DFT results

When CaF2 (Fm-3m) is measured, the electronic permittivity is 2.04, the refractive index is 1.434 (average index) and the size of the birefringence is 0.0025 (evaporated film, from columnar microstructure, optic axis normal to film).
Task: estimate the PBE result for CaF2 (P42/mnm, No. 136).
Answer: lowest zone-centre optic mode frequency (negative when imaginary) 58.55 cm-1, mean electronic dielectric constant ε∞ 2.075, directionally averaged long-wavelength refractive index 1.441 and Δn (ne − no) 0.035

Task: estimate the EAM (force field) result for Ta3Mo (P4/mmm, No. 123).
Answer: lowest zone-centre optic mode frequency (negative when imaginary) 86.67 cm-1

Q: What does MACE-MPA-0 (machine-learned potential) give for a two-dimensional crystal of TaWS4 (uniaxially strained in-plane by -1.5%, normal to a shortest lattice vector)?
A: The lowest zone-centre optic mode frequency (negative when imaginary) is 74.82 cm-1.

Task: estimate the EAM (force field) result for AlPtCu2 (P2/m, No. 10) (remark: doubtful: it relaxed to a cell whose proportions differ from the given one's by over 8%).
Answer: lowest zone-centre optic mode frequency (negative when imaginary) 63.66 cm-1

Q: What does SevenNet-0 (machine-learned potential) give for PbB2SiO6 (R-3, No. 148)?
A: The lowest zone-centre optic mode frequency (negative when imaginary) is 84.68 cm-1.

Q: What does PET-MAD-S 1.6 (machine-learned potential) give for B2NP (R3m, No. 160) (biaxially strained by +1% in the (0001) plane)?
A: The lowest zone-centre optic mode frequency (negative when imaginary) is 308.3 cm-1.

Q: What does PBEsol give for a two-dimensional crystal of TlI (ε_biax = +1% in plane)?
A: The lowest zone-centre optic mode frequency (negative when imaginary) is 20.54 cm-1.

Q: What does SevenNet-l3i5 (machine-learned potential) give for Ca2ZrVS6 (P-3m1)?
A: The lowest zone-centre optic mode frequency (negative when imaginary) is -132.3 cm-1.

Q: What does PBEsol give for SrPtSb (P-6m2, No. 187) (biaxially strained by -0.75% in the (0001) plane)?
A: The lowest zone-centre optic mode frequency (negative when imaginary) is 71.73 cm-1.

Q: What does PET-OMat-S (machine-learned potential) give for Cu6STeCl2 (C2)?
A: The lowest zone-centre optic mode frequency (negative when imaginary) is 18.22 cm-1.

Q: What does PBEsol give for InGa3Sb4 (P3m1)?
A: The lowest zone-centre optic mode frequency (negative when imaginary) is 28.17 cm-1.

Q: What does PBE give for a sheet of WS2 (+1% uniaxial strain along a shortest lattice vector)?
A: The lowest zone-centre optic mode frequency (negative when imaginary) is 279.2 cm-1.